Cu2O6RhTe [P-1] / DFT-r2SCAN / net moment 0.1 μB per atom
lanthanum trifluoride [P-3c1], electrons / HSE06 + spin-orbit coupling (remark: The electrons are so heavy that they may hop rather than move in bands, which the calculation assumes) / Seebeck coefficient at 300 K (doping 1e+18 per cm³) -821 μV/K / Seebeck coefficient at 300 K (doping 1e+19 per cm³) -622 μV/K / Seebeck coefficient at 300 K (doping 1e+20 per cm³) -424 μV/K / Seebeck coefficient at 300 K (doping 1e+21 per cm³) -224 μV/K
Ba2NiPd [R3m] / r2SCAN + spin-orbit coupling / orbital moments (spins along c, Ni) 0.050 μB / orbital moments (spins along c, Pd) 0.011 μB / orbital moments (spins along [1 −1 0], Ni) 0.020 μB / orbital moments (spins along [1 −1 0], Pd) 0.005 μB
YVO4 [I41/amd], Si on V's site, in the growth that favours it most / r2SCAN with HSE06 band edges (remark: further charges may be stable) / formation energy with Fermi level in mid gap 0.75 eV
AuCrI4 [C2/c], 197Au Mössbauer spectrum / r2SCAN+rVV10 / quadrupole splitting (Au) -4.09 mm/s / field gradient Vzz (Au) -38.6 ×10²¹ V/m² / field gradient's asymmetry (Au) 0.05
PSnSr [P4/nmm] / HSE06 + spin-orbit coupling / undoped Seebeck coefficient with scattering by density of states (600 K) -6 μV/K / undoped Seebeck coefficient with scattering by density of states (900 K) -9 μV/K
amorphous Si3N4, Co on Si's site, mean over sites / DFT-HSE06 (remark: this method failed its lab check in oxides; a learned potential made the glass; only 1 of 6 sites gave a value) / effective correlation energy U (charge -1) 1.55 eV
glassy As0.46Te0.54 / r2SCAN with HSE06's shift / calculated Tauc gap 0.807 eV / refractive index at 1550 nm 3.995
R-3m Bi2Te3(0001) on P63mc PbI2(0001) [4H polytype] / r2SCAN+rVV10 with HSE06 band edges / valence offset (film less substrate) 1.06 eV / conduction offset (film less substrate) -0.90 eV
La2MgIr2 [C2/c] / DFT-r2SCAN / field gradient Vzz (Ir) -32.4 ×10²¹ V/m² / field gradient's asymmetry (Ir) 0.57 / quadrupole coupling size (Ir) 640 MHz / highest NQR line (Ir) 337 MHz
sulphotsumoite (Bi3STe2) / r2SCAN + spin-orbit coupling (remark: The undoped crystal's own electrons and holes change the coefficient by 10 μV/K or more up to 10¹⁹ per cm³ at 300 K, up to 10²⁰ at 600 K and up to 10²⁰ at 900 K, and the second set's often at heavier doping and lower temperature too. Those values hang on the gap, and on giving electrons and holes the same relaxation time. r2SCAN usually makes a gap too narrow. HSE06 gives these bands a gap of 0.04 eV) / undoped conductivity over relaxation time (c, 300 K) 0.29 ×10¹⁸ per Ω m s / undoped conductivity over relaxation time (c, 600 K) 0.74 ×10¹⁸ per Ω m s / undoped conductivity over relaxation time (c, 900 K) 1.3 ×10¹⁸ per Ω m s
Ca2NbO4 [Pbam] / DFT-r2SCAN / mean electron mass 5.60 electron masses
CuPt2Zn8 [Immm] / DFT-r2SCAN / field gradient Vzz (Pt) -4.28 ×10²¹ V/m² / field gradient's asymmetry (Pt) 0.56
Bi2ITe [R-3m], electrons / HSE06 + spin-orbit coupling / highest power factor over relaxation time (300 K) 1.2 ×10¹⁰ W/(m K² s) / highest power factor over relaxation time (600 K) 4.2 ×10¹⁰ W/(m K² s) / highest power factor over relaxation time (900 K) 8.4 ×10¹⁰ W/(m K² s)
BBa2FN2 [Pnma], 300 K / DFT-r2SCAN / lattice thermal conductivity within one 100 nm grain (a) 1.3 W/(m K) / lattice thermal conductivity within one 100 nm grain (b) 2.3 W/(m K) / lattice thermal conductivity within one 100 nm grain (c) 1.2 W/(m K)
Ni on 6H-SiC(000-1) / DFT-r2SCAN / interface energy 0.64 J/m²
BaBi2O4 [C2/m], antisite barium on the bismuth sublattice (BaBi), 4i site at (0.1, 0, 0.81), under the growth conditions most favorable for the defect / r2SCAN+rVV10 with HSE06 band edges (remark: further charges may be stable) / formation energy with Fermi level at valence band top (charge 0) 1.86 eV / formation energy with Fermi level at valence band top (charge -1) 3.19 eV
CoFeIr2Nb2Zn2 [P-4m2] / DFT-r2SCAN / field gradient Vzz (Co) -0.65 ×10²¹ V/m² / quadrupole coupling size (Co) 6.56 MHz / highest NQR line (Co) 1.38 MHz
La2AuAl6Ge4 [R-3m] / DFT-r2SCAN / field gradient Vzz (Au) 5.98 ×10²¹ V/m² / field gradient's asymmetry (Au) 0.00 / quadrupole coupling size (Au) 79.1 MHz / highest NQR line (Au) 39.6 MHz
glassy O0.6La0.4, silver substitutional on lanthanum (AgLa) / DFT-HSE06 (remark: this method missed its lab check; a learned potential made the glass) / standard deviation over sites of the vertical level above valence band (charge -1 to 0) 0.28 eV / standard deviation over sites of the vertical level above valence band (charge -1 to -2) 0.42 eV / standard deviation over sites of the vertical level above valence band (charge -2 to -1) 0.22 eV
C [Fd-3m], As on C's site next to P on C's site / DFT-HSE06 / binding energy (positive if they attract) (Fermi level at the valence band's top) -2.92 eV
F10Hg4Sr [I4/m] / DFT-r2SCAN / quadrupole coupling size (Hg) 10.2 MHz / highest NQR line (Hg) 5.59 MHz
Hf2Ni9Zn [P4/mmm] / r2SCAN + spin-orbit coupling / magnetic anisotropy constant 0.11 MJ/m³ / magnetic anisotropy energy 0.10 meV per magnetic atom
19H-carborundum, neutral silicon vacancy defect (VSi), Wyckoff position 1c at (2/3, 1/3, 0.95), Si-rich limit / DFT-r2SCAN / unrelaxed formation energy 8.37 eV / change of net moment 0.0 μB
Ga2Hf2Pt [P4/mbm] / DFT-r2SCAN / field gradient Vzz (Pt) -8.32 ×10²¹ V/m² / field gradient's asymmetry (Pt) 0.00
zinc(II) sulfide [P6_3mc], holes / HSE06 + spin-orbit coupling / Seebeck coefficient at 600 K (doping 1e+18 per cm³) 665 μV/K / Seebeck coefficient at 600 K (doping 1e+19 per cm³) 467 μV/K / Seebeck coefficient at 600 K (doping 1e+20 per cm³) 277 μV/K
AuBaGa11 [C2/m], 197Au Mössbauer spectrum / DFT-r2SCAN / quadrupole splitting (Au) 0.45 mm/s / field gradient Vzz (Au) 4.10 ×10²¹ V/m² / field gradient's asymmetry (Au) 0.48
Cu3Pt4Rh [I4/mmm] / DFT-r2SCAN / field gradient Vzz (Pt) 4.32 ×10²¹ V/m² / field gradient's asymmetry (Pt) 0.03
Sr8Ag2Ge [Cm] / DFT-r2SCAN / resistivity times mean free path along worst axis 228 ×10⁻¹⁶ Ω m²
In5MnSc [P4/mmm] / r2SCAN + spin-orbit coupling / orbital moments (spins along c, Mn) 0.000 μB / orbital moments (spins along a, Sc) -0.014 μB / orbital moments (spins along a, Mn) 0.012 μB
Sr2Te3O8 [C2/c], holes / r2SCAN + spin-orbit coupling (remark: The holes are so heavy that they may hop rather than move in bands, which the calculation assumes) / highest power factor over relaxation time (300 K) 5.0 ×10¹⁰ W/(m K² s) / highest power factor over relaxation time (600 K) 3.7 ×10¹⁰ W/(m K² s) / highest power factor over relaxation time (900 K) 4.0 ×10¹⁰ W/(m K² s)
Y8PdAu2 [C2/m] / DFT-r2SCAN / states at Fermi level with spin-orbit coupling 0.75 per eV per atom